compound & space group & method & theoretical VBM–CBM gap [eV] \\
\hline
La5As4Bi & I4/mmm & AM05 & 0.0 \\